Computed values

SiH$_2$N(C(CH$_3$)(NCH$_3$))(CH$_3$) adsorbate on the Ni/Si-terminated NiSi (010) facet (Miller indices for b < a < c); rev-vdW-DF2 (remark: this method missed its lab check); formation energy relative to CH$_4$(g), NH$_3$(g), SiH$_4$(g) and H$_2$(g) 1.74 eV
gas-phase addition step Nb((CH$_3$)$_3$CN)(N(CH$_3$)$_2$)3 + BCl$_3$ → Nb(BCl$_2$NC(CH$_3$)$_3$)(N(CH$_3$)$_2$)3Cl; ωB97X-D3(BJ); Nb Hirshfeld charge (first reactant) 0.78 e; internuclear distance of the reacting B–Cl bond in the second reactant 1.74 Å; Mayer's bond order for the reacting boron-chlorine bond in the second-listed reactant 1.33; Hirshfeld charge of the boron atom in the second reactant 0.16 e
regular Hf-O bond near the interface of amorphous HfO$_2$ on monolayer MoS$_2$, 2.1 Å into the amorphous HfO2 from interface 1, total charge 0, reaction: Hf-O + HF → Hf-F + H-O; HISS (remark: one path at one site in one model; the start was held apart, and is no minimum; a doubtful saddle; no saddle lies above both ends; not checked against measurements); forward activation energy 0.00 eV
hexagonal La2O3 (P-3m1), Ge on La's site, net spin 0 μB at charge -1 and 1 μB at charge -2; DFT-r2SCAN (remark: one charge is never the lowest (negative U)); total mass-weighted distortion ΔQ (-1/-2) 7.45 amu^½ Å; peak atomic displacement for the -1/-2 charge-state pair 0.83 Å
HfSiO4 (I41/amd), F on O's site next to P on Si's site, charge -1, spin 1/2, about C1 symmetry, nucleus: P with 3 O at 1.66 to 1.78 Å and 1 Si at 2.45 Å, part of the defect and with the most spin; r²SCAN on HSE06 geometries (remark: this charge is never the stable one; the isotropic part lacks core polarization); isotropic component of the phosphorus-31 hyperfine tensor 1795 MHz; axial hyperfine parameter b of phosphorus-31 (with A∥ = a + 2b) 184 MHz
Pd(111) + 30.5 F/nm² (adsorbed on the bare surface), 0.79 nm² cell; r²SCAN+rVV10 (remark: a rebuilt layer, which a real surface needn't reach; its electronic state is in doubt; r2SCAN+rVV10's magnetism here may be an artefact); number of severed backbonds in the slab cell 53
amorphous InZnO_x (In/Zn = 1/3), O atom (bonded to 1 In and 3 Zn; 3.17 Å from the defect) at an O vacancy with one H 2.4 Å away (charge -1; as H on metal; the missing O was bonded to 1 In and 3 Zn; the metals nearest to the vacant site are In at 1.7 Å, Zn at 1.8 Å, Zn at 2.0 Å, Zn at 2.3 Å and In at 3.3 Å); HSE06 on r²SCAN geometries (remark: such values missed their lab check; a learned potential made the glass; it may ionize in a larger cell; metals trap two of the electrons, and in HSE06 such forms are almost never as stable as charge +1); C_Q(¹⁷O) -2.58 MHz
bare monoclinic ZrO2(-111), S atom (in C4H9S; bonded to C, and to Zr of the surface; accepting an H bond from O) of reacted BuSH (split into C4H9S (on Zr) and H (on O)), coverage 0.75 per nm²; r²SCAN on r²SCAN+rVV10 geometries (remark: other products may be lower); initial-state Bader charge of S (no core hole) -0.64 e; S Bader charge (core-hole state, incl. hole charge) -0.37 e; screening electrons gained by the adsorbate with the core hole (Bader count, which overstates charge transfer) 0.31
Ge on Si's site near the interface of SiO2 on Si0.75Ge0.25(110) strained to Si, 1.1 Å into the amorphous SiO2 from interface 1, at a site bonded to 4 O, Fermi level at the VBM of Si0.75Ge0.25, against Ge and Si; HISS (remark: one site in one model; not checked against measurements); E$_f$ (q = 0) 4.00 eV
the gas-phase abstraction Ni(tmeda)Cl2 + O → Ni(CH3N(CH2)CH2CH2N(CH3)CH3)Cl2 + OH, tmeda: tetramethylethylenediamine; PBE0-D3(BJ)//ωB97X-D3(BJ) (remark: the same calculation in ωB97M-V missed its lab check on transition metals' reaction enthalpies; spin-contaminated); ΔH$_{rxn}$ at 298 K -91.3 kJ/mol
zinc blende gallium(III) arsenide (F-43m, No. 216), Zr incorporated on the Ga sublattice, net spin 0 μB at charge +1 and 1 μB at charge 0; DFT-HSE06; trap level E$_t$ − E$_v$ (+/0) 1.03 eV; trap depth E$_c$ − E$_t$ (+/0) 0.32 eV
rutile titania, W incorporated on the Ti sublattice, charge 0, spin 1, about Cs symmetry, nucleus: O with 2 Ti at 1.95 to 2.00 Å and 1 W at 1.99 Å, 4.6 Å from the atom with the most spin, mean of 2 alike; DD-PBE0 on HSE06 geometries (remark: the sign means little, as η is near 1); ¹⁷O C$_Q$ 1.73 MHz
OH-terminated 4H-SiC(0001) with one OH per surface Si, reaction O-H* + TiCl4 → O-TiCl3* + HCl (first ligand exchange), 0.98 nm² cell; transition-state theory on HSE06-D3(BJ)//r²SCAN+rVV10 with a ωB97M-V cluster correction (remark: r2SCAN+rVV10 missed its lab check on barriers; a higher saddle may lie on the way; on the hexagonally stacked one of this polytype's two terraces); log10 of the gas-surface reaction rate per available site (s⁻¹) at a reactant partial pressure of 1 Torr and 100 °C -4.0; log10 of the gas-surface reaction rate per available site (s⁻¹) at a reactant partial pressure of 1 Torr and 200 °C -3.2; log10 of the gas-surface reaction rate per available site (s⁻¹) at a reactant partial pressure of 1 Torr and 300 °C -2.7; log10 of the gas-surface reaction rate per available site (s⁻¹) at a reactant partial pressure of 1 Torr and 400 °C -2.3; base-10 log of the elementary-step rate constant, in s⁻¹, from the adsorbed initial state at 100 °C 1.1; base-10 log of the elementary-step rate constant, in s⁻¹, from the adsorbed initial state at 200 °C 3.1
hydrogen-terminated germanium (111) with one Ge-H bond per top-layer atom, etch step (*Ge)GeH(OH)2 + H2O(g) → *GeH + GeH(OH)3(g) (H2O breaking the last Ge-Ge back bond), 1.25 nm² cell; r²SCAN+rVV10 (remark: this method missed its lab check on barriers); E$_a$ (from the adsorbed state) 1.63 eV; E$_{TS}$ (relative to separated reactants) 1.16 eV; reverse activation energy relative to the adsorbed products 1.11 eV
sapphire (aluminium oxide), complex formed by C incorporated on the O sublattice and C incorporated on the O sublattice, charge +1, spin 1/2, about C1 symmetry, nucleus: Al with 3 O at 1.74 to 1.80 Å and 2 C at 2.02 to 2.06 Å, 2.02 Å from the atom with the most spin; DD-PBE0 on HSE06 geometries (remark: the isotropic part lacks core polarization); ²⁷Al isotropic hyperfine coupling constant 16.8 MHz; b(²⁷Al) = (A$_∥$ − A$_{iso}$)/2 2.76 MHz
hexagonal gallium(III) nitride, complex formed by Sn incorporated on the Ga sublattice and a missing Ga atom, in its lowest form at each charge; DFT-HSE06 (remark: not checked against measurements); formation energy change ΔE$_{form}$ of the defect in charge state 0 for a -1.5% hydrostatic change in cell volume 153 meV; formation energy change ΔE$_{form}$ of the defect in charge state 0 for a +1.5% hydrostatic change in cell volume -164 meV; strain-induced shift in formation energy under -2% in-plane biaxial strain on (001), charge state q = 0 285 meV; strain-induced shift in formation energy under +2% in-plane biaxial strain on (001), charge state q = 0 -420 meV; E$_{form}$(ε = -1%) − E$_{form}$(ε = 0), uniaxial σ ∥ [100], q = 0, lowest-energy orientation 50 meV; E$_{form}$(ε = +1%) − E$_{form}$(ε = 0), uniaxial σ ∥ [100], q = 0, lowest-energy orientation -70 meV
gas-phase dissociative electron attachment e⁻ + MoCp(OH)2 → Mo(OH)2⁻ + Cp; CCSD(T)//ωB97X-D3(BJ) (remark: not checked against measurements; a ground state's spin is unsure); thermochemical threshold at 0 K 2.80 eV
amorphous GaZnO_x (Ga/Zn = 2/1), Ga atom (with a share of the trapped electrons; neighbours O at 1.87, 1.92 and 1.98 Å; nearest metal Ga at 2.56 Å; 1.45 Å from the defect) at an O vacancy (charge 0; the missing O was bonded to 2 Ga and 1 Zn; nearest metals Ga at 1.4 Å, Ga at 1.6 Å, Zn at 2.4 Å, Ga at 3.1 Å and Ga at 3.3 Å); HSE06 ΔSCF on r²SCAN geometries (remark: not checked against measurements; a learned potential made the glass); XPS chemical shift ΔE$_b$ of the Ga 2p level relative to its mean in the defect-free film -0.13 eV
Ge4SeS3 (P-1), interstitial Cu, an ordered alloy; DFT-HSE06 (remark: a lower state may be missing; this method missed its lab check); upper limit of the stable charge-state range 1 e; minimum stable charge q$_{min}$ -1 e
titanium mononitride (Fm-3m, No. 225), (7 11 9) free surface, unreconstructed, vicinal to Ti-ended (111), second lowest-energy edge termination in PBEsol at midway chemical potentials, whose least coordinated atom is Ti with 2 neighbours, stoichiometric; DFT-PBEsol (remark: not checked against measurements); E$_{surf}$ (chemical potentials midway between the pure elements' limits) 3.97 J/m^2
atomic chlorine incorporated interstitially just below the (110)-oriented W surface, 1.8 Cl atoms/nm², most stable site 2.15 to 4.3 Å deep; RPBE on rescaled rev-vdW-DF2 geometries (remark: the same calculation in rev-vdW-DF2 missed its lab check on pure metals; metastable, as a structure with a displaced host atom lies over 1 eV lower); Cl absorption energy relative to gas-phase HCl − ½ H$_2$ (negative = exothermic) 8.79 eV
a-In–Ga–Zn–O with cation ratio In:Ga:Zn = 3:1:2, O atom (bonded to 3 In and 1 Ga; 3.31 Å from the defect) at an O vacancy holding two H (charge 0; as two H on metals; the missing O was bonded to 1 In and 2 Zn; nearest metals Zn at 2.0 Å, In at 2.0 Å, Zn at 2.3 Å, In at 3.2 Å and Ga at 3.5 Å); DFT-r2SCAN (remark: not checked against measurements; a learned potential made the glass; with the core hole its sign may differ); initial-state O 1s core-level shift (CLS) from the mean O binding energy in the defect-free film 0.03 eV; initial-state ΔBE(O 1s) vs. the same atom without the defect -0.13 eV
perovskite CaTiO3 with 3 Nd for Ca and 3 Al for Ti in 8 formula units, one quasi-random cell, stress-free, space group P1, pseudocubic axes a ≤ b ≤ c, single domain at 0 K and fixed strain; DFT-PBEsol (remark: the same calculation in r2SCAN+rVV10 missed its lab check; the perovskite cell's tilts and polarity may come from its cation order; the cell is polar, so this may be a frozen ferroelectric's response; r2SCAN+rVV10 overestimates undoped CaTiO3's permittivity); ⟨ε$_s$⟩ 59.5; ε$_s$ along a 71.9; static permittivity ε$_b$ 65.4; static dielectric constant along c 41.2
Si vacancy with added 4 H near the interface of SiO2 on the polar faces of 4H-SiC, 0.7 Å into the 4H-SiC from interface 1, the Si face, (0001), of 4H-SiC against SiO2; TASK (remark: one site in one model; one charge is only metastable; the defect moves or rebonds away from this site; includes a wider rearrangement of the stack; its depth differs with its charge; a broken-symmetry spin state; the same calculation in HSE06 missed its lab check); defect level (+3/+2) above E$_V$ of 4H-SiC -2.47 eV
unfunctionalized (10-10) face of ZnO in the wurtzite structure, Cl atom (bonded to 2 Zn of the surface) of reacted MoO2Cl2 (split into ClMoO2 (on O and Zn) and Cl (on Zn)), coverage 0.75 per nm²; HSE06 ΔSCF on r²SCAN+rVV10 geometries (remark: not checked against measurements; other products may be lower); Cl 2p3/2 core-electron binding energy shift (ΔCEBE) relative to Cl bound to Mo in an isolated MoO$_2$Cl$_2$ molecule -2.98 eV
monolayer NbOCl$_2$ in the NbOI$_2$ structure, at -1% biaxial strain, relaxed from a polar start; PBEsol with spin-orbit coupling (remark: not checked against measurements); valence band edge E$_v$(S) relative to the vacuum above the top surface -5.924 eV; E$_{CBM}$(Y) − E$_{vac}$ (top side) -5.235 eV
MoSi$_2$(112) surface reaction MoO$_2$Br$_2$* → MoO$_2$Br* + Br* (tetragonal structure, Si-terminated slab, 16.9 at./nm² of preadsorbed Si), 1.24 nm² cell; RPBE//rev-vdW-DF2 (remark: the surface itself rearranges; the layer rearranges into a lower form than its reference; the layer has a lower arrangement that the search missed; counts from the reactant's rearranged layer; the top may be too high, as its layer is in a higher form than the reactant's; the top lies below the separated reactants or products); E$_{TS}$ − E$_{IS}$, with the adsorbed reactant as initial state -0.05 eV
beta-gallia, complex formed by Ti incorporated on the Ga sublattice and Zn incorporated on the Ga sublattice, in its lowest form at each charge; DFT-r2SCAN (remark: not checked against measurements); relaxation volume ΔV$_{rel}$ of the -1 charge state, Fermi energy at the valence band edge 6.5 Å^3; relaxation volume in charge state -1 with the Fermi level at the conduction band minimum -0.7 Å^3
amorphous Ga-Zn oxide (Ga:Zn = 1:1), O atom (neighbours Zn at 1.89 Å (which has 4 O), Zn at 1.91 Å (4 O), Zn at 2.01 Å (4 O), Zn at 2.03 Å (4 O)), defect-free, quenched sample 3, 1 eV broadening, energy scale calibrated to ZnO's measured peak; r²SCAN with half a core hole (remark: not checked against measurements; a learned potential made the glass); X-ray absorption cross-section σ at O K-edge peak 1 of 2 0.65 Mb; O K-edge XAS peak cross-section (peak 2 of 2) 1.32 Mb
amorphous SiO$_2$ (densified) containing one interstitial Ir atom, charge +3, Fermi level at mid-gap, mean over cells' lowest sites; PBEsol on r²SCAN geometries (remark: not checked against measurements; the glass is a bond-switching model); dissolution energy relative to bulk Ir 10.05 eV; solution energy relative to a free Ir atom 1.68 eV
V-substituted InGaZnO$_4$ (R3m, 11.1% of the Zn sublattice, 1.4×10²¹ cm⁻³), crystal with Ga and Zn in separate layers, periodic array of neutral dopants, at the undoped r2SCAN lattice, no spin-orbit coupling; HSE06 on r²SCAN geometries (remark: not checked against measurements); calculated ε̄_d(maj) − E$_V$ of the in-gap V d level, majority spin 1.51 eV; calculated bottom of the V d level in the majority-spin channel within the bandgap, relative to the valence band maximum 1.50 eV; calculated top of the spin-majority V d states within the gap relative to the valence band maximum 1.53 eV; electron filling of the spin-majority V d-derived gap level 100 %; fraction on V of the majority-spin V d level in the gap 77 %
the reaction SiH2Cl2* → SiH2Cl* + Cl* on Si-terminated NiSi2(111) precovered with 8.7 Cl per nm², 1.15 nm² cell; RPBE//rev-vdW-DF2 (remark: not checked against measurements; the surface itself rearranges; the layer rearranges into a higher form than its reference, and a lower one may exist); reaction energy relative to isolated adsorbed species, without coadsorbate interactions 3.29 eV